Simulation summary

Q: What does r2SCAN meta-GGA give for MgInAlO4 in Imma, No. 74 (-2.25% biaxial strain parallel to (001), zero out-of-plane strain)?
A: The electron effective mass is 0.34 electron masses.